With r2SCAN, we obtain for rhombohedral ScTi$_3$Co$_6$Ni$_2$ (space group R3m) (remark: doubtful) a volume of 12.8 A^3/atom. With AM05, we obtain for a (11-20)-oriented rhombohedral ordered In$_{0.25}$Ga$_{0.75}$P$_{0.25}$As$_{0.75}$ surface (space group R3m) (8.1 Å thick film) (remark: doubtful: it includes the strain energy of another functional's geometry) a surface energy per unit area of 0.55 J m-2. With HSE06, we obtain for tetragonal CuAuIn$_4$ (space group I422) a density of states within about 0.4 eV of the Fermi energy of 0.300 states/eV per atom. Calculations on a Sc-for-In substitution in trigonal indium monoantimonide (InSb) (space group P3m1) (1-in-18 replacement) with HSE06 (remark: doubtful: it includes the strain energy of another functional's geometry) yield a substitution energy E$_{sub}$ of -0.67 eV. Calculations on the (100) face of SmNi2Ge2 (space group No. 139) (4.1 Å thick film) with HSE06 yield a work function φ of 3.82 eV. With PBEsol, we obtain for a (100)-oriented orthorhombic CsYbI$_3$ surface (space group Pnma) (8.6 Å thick film) an electron affinity χ of 2.48 eV. With OFR2, we obtain for hexagonal NbNi$_{17}$ (space group P-6m2) (distant pair) (remark: doubtful: it includes the strain energy of another functional's geometry) an E(pair) − E(isolated defects) of -0.315 eV. Calculations on a (10-11)-oriented hexagonal ScTi$_3$In$_3$ surface (space group P6$_3$/m) (7.8 Å thick film) with SG4 yield a work function φ of 3.84 eV. Calculations on a (10-11)-oriented rhombohedral Ag$_7$In$_6$ surface (space group R-3m) (4.8 Å thick film) with r2SCAN+D4 yield a density of states within about 0.2 eV of the Fermi energy of 0.457 states/eV per atom. Calculations on Zn substituting for Au (site 1 of 3) in Y4PtAu3 (space group Pmm2) (1 in 12) with r2SCAN yield a cell parameter a of 3.764 Å, a cell parameter along the b axis of 4.607 Å, a lattice parameter c of 10.78 Å, an average distance from the dopant site to its 9 nearest neighbors of 2.976 Å and a per-atom volume change ΔV/V$_0$ of -0.127 %. With BEEF-vdW, we obtain for a neutral Si-on-Ga antisite (4-fold site) in La2Pd4Ga3Si (space group C222) (30-atom cell, from the pure elements) (remark: doubtful: it includes the strain energy of another functional's geometry) a defect formation enthalpy ΔH$_f$ of -0.12 eV. With PBEsol, we obtain for a (311)-oriented L12 Fe$_3$Ge surface (5.4 Å thick film) a surface energy per unit area of 2.33 J m-2. With PBEsol, we obtain for the (001) surface of Eu5Pd2 (space group C2/c) (11.4 Å film) a surface energy per unit area of 0.85 J m-2. With PBEsol, we obtain for a Pd-for-Pt substitution in cubic Pt$_2$Al (space group Fm-3m) (1-in-16 replacement) a substitution energy E$_{sub}$ of 0.15 eV. With PBEsol, we obtain for tetragonal Mg$_2$Y$_3$In (space group P4/mmm) (remark: without LO-TO splitting) a highest phonon wavenumber at q = 0 (without LO–TO splitting) of 227 1/cm. With PBEsol, we obtain for cubic BaSrAgBi (space group F-43m) a volume of 33.2 A^3/atom. With HSEsol, we obtain for a slab model of the (110) surface of Bi$_3$SbS$_6$ (~8 Å thick, indexed on the ordered crystal's axes, outermost S replaced by Te) a calculated energy band gap of 0.88 eV. Calculations on a Co-for-Ir substitution in tetragonal Hf$_2$MnIr (space group P4/mmm) (1-in-8 replacement) with r2SCAN yield a substitution energy E$_{sub}$ of 1.21 eV. With PBEsol, we obtain for tetragonal MoRh$_5$Ga$_4$ (space group P4/mmm) a compression modulus of 230 GPa. Calculations on a neutral Al monovacancy in tetragonal ordered Ga$_{0.8}$Al$_{0.2}$Sb (space group I-4m2) (50-atom supercell, referenced to the pure elements) with HSE06 (remark: doubtful: it includes the strain energy of another functional's geometry) yield a defect formation enthalpy ΔH$_f$ of 3.29 eV. When bulk CdO (rocksalt, Fm-3m) is measured, the band gap is 0.84 eV (300 K, indirect). Calculations on the (110) surface of CdO (space group I4/mcm) (10.8 Å film) with N12-SX yield a calculated energy band gap of 1.23 eV. Calculations on monoclinic ordered CsCu$_3$STe$_{0.5}$Se$_{0.5}$ (space group Cm) with PBEsol yield a calculated energy band gap of 1.28 eV. Calculations on Ti2W2Co3PtSi8 (space group C2/m) with PET-OMat-S (machine-learned potential) yield a heat of formation of -0.34 eV/atom. With r2SCAN+SOC, we obtain for a (110)-oriented monoclinic Zr$_8$C$_3$N$_2$ surface (space group C2/m) (16.7 Å thick film) (remark: doubtful: it includes the strain energy of another functional's geometry) a surface energy per unit area of 2.16 J m-2.